- anhydrite II (CaSO$_4$), Y on the Ca site (Y$_{Ca}$), 25% Y-doped: GGA-PBE computed widest DOS gap near the Fermi level E$_F$ 6.037 eV, computed ε(lowest unoccupied) − ε(highest occupied) 0.000 eV
- ordered MgS$_{0.75}$Te$_{0.25}$ (Pm), Br on the Te site (Br$_{Te}$) (site 2 of 2), substitution level 1/4: GGA-PBEsol (remark: doubtful: the moment doesn't fit the electron count, so bands are partly filled on this k-mesh) computed widest DOS gap near the Fermi level E$_F$ 1.370 eV, computed ε(lowest unoccupied) − ε(highest occupied) 0.000 eV
- CaRh$_2$O$_4$ (Fd$\bar{3}$m): HSE06@PBE computed widest DOS gap near the Fermi level E$_F$ 2.891 eV, computed ε(lowest unoccupied) − ε(highest occupied) 2.891 eV
- Be4TeO7 (F-43m), neutral Te vacancy, 48-atom cell: GGA-PBEsol computed widest DOS gap near the Fermi level E$_F$ 1.349 eV, computed ε(lowest unoccupied) − ε(highest occupied) 0.070 eV